Calculated properties

According to PET-OMAD-S (machine-learned potential), CdZn3S3Se (space group P3m1, No. 156) has a lowest zone-center optical phonon frequency (negative if imaginary) of 35.59 1/cm. According to PET-MAD-S 1.6 (machine-learned potential), Sr4PBr5 (space group C2/m, No. 12) has a lowest zone-center optical phonon frequency (negative if imaginary) of 34.67 1/cm.